crystal & space group & functional & remark & mixing energy relative to Ti$_{2}$Si and Nb$_{2}$Si in the I4/mcm structure [meV/atom] \\
\hline
Nb1 Si1 Ti1 & Ima2, No. 46 & vdW-DF-cx & doubtful: it includes the strain energy of another functional's geometry & -24.42 \\
Nb1 Si2 Ti3 & Fmm2, No. 42 & LDA & doubtful: it includes the strain energy of another functional's geometry & -23.28 \\